DFT results

Within HISS, Al$_{2}$O$_{3}$/Al$_{0.25}$Ga$_{0.75}$N(0001) with Ga_Al near the interface (0.9 Å into the amorphous Al2O3 from interface 2, the N face, (000-1), of Al0.25Ga0.75N against Al2O3, at a site bonded to 1 N + 3 O, Fermi level at the VBM of Al0.25Ga0.75N, against α-Ga and fcc Al) (remark: one site in one model; a hybrid's energy for a metal is a doubtful reference; not checked against measurements) is found to have an E$_{form}$(q = +1) of 2.77 eV and an E$_{form}$(q = 0) of 2.68 eV.
acacH* → acac* + H* on Al/Ru-terminated RuAl(110) (Hacac: acetylacetone (enol), acac: acetylacetonate) was studied in harmonic transition-state theory on RPBE//rev-vdW-DF2, where its log10 k$_{fwd}$ (s⁻¹) at 200 °C equals 10.3, its log10 k$_{fwd}$ (s⁻¹) at 300 °C equals 10.8, its log10 k$_{fwd}$ (s⁻¹) at 400 °C equals 11.2, its log10 of the reverse rate coefficient in s⁻¹ per surface site at 300 °C, for unit coverages of the reacting species equals 3.2 and its log10 of the reaction probability per incident gas molecule at 300 °C equals -9.5.
The recoil ejection of MoO from the surface of monolayer of MoS2, then modified (S replaced by 2 O: 2.9 per nm²) (9.188 eV kick of the MoO group as a whole away from the surface along its normal, attached through 1 Mo-S and 3 Mo-O bonds, Mo 1.53 Å below the topmost atom, 1.40 nm² cell at 0 K, one trajectory, fragment = kicked atoms with any co-departing ligands, minus dropped ones) was studied in r2SCAN molecular dynamics, where its largest surface-ward force on the departing fragment equals 4.53 eV/Å and its Δz of the departing fragment at the maximum restoring force equals 0.47 angstrom.
Within GGA-PBEsol, N diffusion along the coincidence interface of Cu(111) with N-terminated TiN(111) (coincidence-site match of 4:3 surface cells, θ = 30°, TiN strain -2.4%, -2.4%) (remark: the same calculation in r2SCAN missed its lab check; an idealized interface) is found to have a relative energy of substitutional N, referenced to the most stable N state there of 0.31 eV and a relative energy of interstitial N, referenced to the most stable N state there of 0.00 eV.
Within r2SCAN-D4//ωB97X-D3(BJ), the gas-phase ion-pair formation e⁻ + YH(NMe2)2 → Y(NMe2)2⁺ + H⁻ + e⁻ (remark: not checked against measurements) is found to have a thermodynamic threshold (T = 0 K) of 7.40 eV.
the product complex of the gas-phase ligand exchange Ta((CH3)3CN)(N(CH3)2)3 + SiH2Cl2 → Ta((CH3)3CN)(N(CH3)2)2Cl + SiH2ClN(CH3)2 (singlet spin state) was studied in ωB97M-V//ωB97X-D3(BJ) (remark: not checked against measurements), where its 298 K enthalpy referenced to the isolated reactants equals -142.6 kJ mol⁻¹.
H$_{2}$O* + Br* → HBr* + OH* on Mo(321) predosed to 6.3 Br per nm² (simulation cell of 1.11 nm² in the surface plane) was studied in rev-vdW-DF2 (remark: this method missed its lab check on clean surfaces' barriers; the saddle has no imaginary mode on a rigid slab; the saddle is mainly another motion than the bond's breaking; it binds differently on the clean surface), where its transition-state destabilization relative to the clean surface, both energies referenced to the gas (positive = less stable) equals 0.93 eV.
An ordered monolayer of the thiol C10H5F17S (R-SH → RS* + H*, R = 1H,1H,2H,2H-perfluorodecyl, H* on a surface anion) on unpassivated (0001) face of hexagonal La$_{2}$O$_{3}$ (molecules packed at 2.99 per nm², 2 to a cell) was studied in optB88-vdW on rev-vdW-DF2 geometries (remark: not checked against measurements; includes a rearrangement of the surface), where its reaction energy per molecule relative to the uncoated surface and gas-phase molecules (negative = favorable) equals -2.16 eV.
Within r2SCAN+rVV10//rev-vdW-DF2, the surface reaction Rh(CH$_{2}$CHCH$_{2}$)(CO)$_{2}$(ads) → Rh(CO)$_{2}$(ads) + CH$_{2}$CHCH$_{2}$(ads) on NH-covered Rh(211) (7.5 NH per nm²) (simulation cell of 1.07 nm² in the surface plane) (remark: the same calculation in rev-vdW-DF2 missed its lab check on clean surfaces' barriers; the layer rearranges into a higher form than its reference, and a lower one may exist; the slab's lower magnetic state isn't used) is found to have a forward barrier E$_{a}$,fwd, referenced to the adsorbed reactant of 0.48 eV and an E$_{a}$,app (from the gas-phase reactant) of -2.24 eV.
polar orthorhombic (Pca21) ZrO2 with S on 6.25% of the anion sites (stress-free, Zr32O60S4 cell, uniform polarization reversal with oxygen crossing the cation planes, through Pbcm) was studied in r2SCAN+rVV10 (remark: this method missed its lab check; real films switch at far lower fields), where its ideal coercive field from the steepest point of the switching energy profile, forward equals 9.0 MV/cm and its E$_{c}$,int from the path's maximum slope, backward direction equals 8.9 MV/cm.
Within r²SCAN, an In atom (bonded to 6 O at 2.09 to 2.33 Å) in In-Zn-O in the amorphous phase (In:Zn at. ratio 2:1) (defect-free, melt-quenched sample 3) (remark: such values missed their lab check, which had only other elements; a learned potential made the glass) is found to have a ¹¹⁵In NQCC (C_Q) of 179 MHz and a η (EFG) of 0.88.
Within r2SCAN+rVV10, the band of the rock of CH3 bonded to Si (the highest in wavenumber of 3 such; 3 modes per cell) at the reacting site after the step SiMe3(NMe2) → SiMe3* + NMe2* on O-covered W(110) (2×1, 0.5 ML, threefold hollows) (lateral cell size 1.1 nm²) (remark: such values missed their lab check in r2SCAN+rVV10; the product may have lower forms) is found to have a harmonic band position averaged over modes with intensities as weights of 844 1/cm and a harmonic wavenumber after deuteration (H → D) of 703 1/cm.